Computed values

- BaMo2O11Se2 (Cmc2_1, No. 36): r2SCAN computed VBM–CBM gap 2.80 eV
- Ba2PdP2O8 (C2/m, No. 12): r2SCAN computed VBM–CBM gap 1.93 eV